{"formula": "SrCa5SeTe5", "sg": "Cm", "xc": "hybrid DFT (HSE06)", "mass density [g/cm^3]": 4.314, "avg. NN distance r_NN [angstrom]": 3.111, "unit-cell parameter a [angstrom]": 7.793, "b-axis lattice constant [angstrom]": 13.51, "c-axis length [angstrom]": 7.789, "β (conventional cell) [deg]": 109.4}
{"formula": "InGa4As4Sb", "sg": "Cm", "xc": "DFT (PBEsol)", "ΔH_f [eV per atom]": -0.2}